Compound	Case	Functional	Remark	Result
Al2O3 on Si(001)	O vacancy (charge 0; 4.3 Å into the amorphous Al2O3 from the interface; nearest its centre are Al at 1.5 Å, Al at 1.6 Å and Al at 1.8 Å) in a stack	PBEsol on HSE06 geometries	atoms' shifts narrowly missed their lab check; one small model of the interface	defect-induced initial-state Al 2p CLS of a single atom at 1.5 Å from the centre of the defect -0.02 eV; defect-induced initial-state Al 2p CLS of a single atom at 1.6 Å from the centre of the defect 0.08 eV; defect-induced initial-state Al 2p CLS of a single atom at 1.8 Å from the centre of the defect 0.27 eV; defect-induced O 1s core-level binding energy shift (initial-state approximation, mean of 2 atoms at 2.5 Å from the defect centre, lower-valued of 2 groups there) 0.01 eV; defect-induced ΔEB(O 1s) (initial state, averaged over 2 atoms 2.5 Å from the defect center, higher of 2 distinct values there) 0.30 eV; initial-state ΔBE(O 1s) due to the defect (avg. of 2 atoms, 2.7 Å from defect center) 0.03 eV
amorphous ZrO2 on amorphous Al2O3	O vacancy (charge 0; 3.0 Å into the amorphous Al2O3 from the interface; nearest its centre are Al at 1.6 Å, Al at 1.8 Å and Al at 2.1 Å) in a stack	PBEsol on HSE06 geometries	atoms' shifts narrowly missed their lab check; one small model of the interface	defect-induced initial-state Al 2p CLS of a single atom at 1.6 Å from the centre of the defect -0.30 eV; defect-induced initial-state Al 2p CLS of a single atom at 1.8 Å from the centre of the defect 0.04 eV; defect-induced initial-state Al 2p CLS of a single atom at 2.1 Å from the centre of the defect 0.08 eV; defect-induced initial-state O 1s CLS of a single atom at 2.2 Å from the centre of the defect 0.33 eV; defect-induced O 1s core-level binding energy shift (initial-state approximation, single atom at 2.6 Å from the defect centre, lower-valued of 2 groups there) 0.00 eV; defect-induced ΔEB(O 1s) (initial state, averaged over 2 atoms 2.6 Å from the defect center, higher of 2 distinct values there) 0.12 eV
TiN(001)/a-Al2O3/TiN(001) stack with 5.2 extra O atoms per nm²	Ti on Al's site (2.2 Å into the amorphous Al2O3 from the electrode's outer plane; nearest its centre are Ti at 0.0 Å, O at 1.8 Å and O at 2.0 Å) in a stack	PBEsol on r2SCAN geometries	atoms' shifts narrowly missed their lab check; one small model of the interface; the stack has a lower, rebuilt form	defect-induced Al 2p core-level binding energy shift (initial-state approximation, single atom at 3.0 Å from the defect centre, higher-valued of 2 groups there) 0.25 eV; defect-induced Ti 2p core-level binding energy shift (initial-state approximation, mean of 2 atoms at 3.1 Å from the defect centre, lower-valued of 2 groups there) 0.00 eV; defect-induced ΔEB(Ti 2p) (initial state, averaged over 2 atoms 3.1 Å from the defect center, higher of 2 distinct values there) 0.06 eV; initial-state ΔBE(O 1s) due to the defect (avg. of 2 atoms, 3.2 Å from defect center) 0.17 eV; defect-induced initial-state Al 2p CLS of a single atom at 3.3 Å from the centre of the defect 0.07 eV
amorphous Al2O3 on amorphous SiO2	O vacancy (charge 0; 2.6 Å into the amorphous Al2O3 from the interface; nearest its centre are Al at 1.5 Å, Al at 1.7 Å and O at 2.2 Å) in a stack	PBEsol on HSE06 geometries	atoms' shifts narrowly missed their lab check; one small model of the interface	defect-induced initial-state Al 2p CLS of a single atom at 1.5 Å from the centre of the defect -0.27 eV; defect-induced initial-state Al 2p CLS of a single atom at 1.7 Å from the centre of the defect -0.13 eV; defect-induced O 1s core-level binding energy shift (initial-state approximation, single atom at 2.2 Å from the defect centre, lower-valued of 2 groups there) 0.24 eV; defect-induced O 1s core-level binding energy shift (initial-state approximation, single atom at 2.2 Å from the defect centre, higher-valued of 2 groups there) 0.49 eV; defect-induced initial-state Al 2p CLS of a single atom at 2.4 Å from the centre of the defect -0.08 eV; defect-induced initial-state O 1s CLS of a single atom at 2.7 Å from the centre of the defect -0.30 eV
a-Al2O3/a-InGa3Zn2O8 stack	O vacancy with added N (charge 0; spin moment 1 μB; 5.2 Å into the amorphous Al2O3 from the interface; nearest its centre are N at 0.0 Å, Al at 1.8 Å and Al at 1.9 Å) in a stack	PBEsol on HSE06 geometries	atoms' shifts narrowly missed their lab check; one small model of the interface; includes a wider rearrangement of the stack	defect-induced initial-state Al 2p CLS of a single atom at 1.8 Å from the centre of the defect -0.72 eV; defect-induced initial-state Al 2p CLS of a single atom at 1.9 Å from the centre of the defect -0.54 eV; defect-induced initial-state Al 2p CLS of a single atom at 2.0 Å from the centre of the defect -0.34 eV; defect-induced O 1s core-level binding energy shift (initial-state approximation, single atom at 2.6 Å from the defect centre, lower-valued of 2 groups there) -0.23 eV; defect-induced O 1s core-level binding energy shift (initial-state approximation, single atom at 2.6 Å from the defect centre, higher-valued of 2 groups there) 0.02 eV; defect-induced O 1s core-level binding energy shift (initial-state approximation, single atom at 2.7 Å from the defect centre, lower-valued of 2 groups there) -0.43 eV
Al2O3 layer on the (0001) surface of Al0.25Ga0.75N	Ga dangling bond (backed by three N) with added F (charge 0; 0.2 Å into the Al0.25Ga0.75N from the interface at the Ga face (0001) of Al0.25Ga0.75N; nearest its centre are F at 0.9 Å, Ga at 0.9 Å and N at 2.2 Å) in a stack	PBEsol on HSE06 geometries	atoms' shifts narrowly missed their lab check; one small model of the interface; the glass has partly ordered	defect-induced initial-state Al 2p CLS of a single atom at 3.0 Å from the centre of the defect 0.01 eV; defect-induced initial-state Ga 2p CLS of a single atom at 3.1 Å from the centre of the defect 0.01 eV; defect-induced initial-state O 1s CLS of a single atom at 3.1 Å from the centre of the defect -0.26 eV; defect-induced initial-state O 1s CLS of a single atom at 3.2 Å from the centre of the defect -0.43 eV; defect-induced initial-state Ga 2p CLS of a single atom at 3.2 Å from the centre of the defect 0.08 eV; defect-induced initial-state Ga 2p CLS of a single atom at 3.4 Å from the centre of the defect 0.08 eV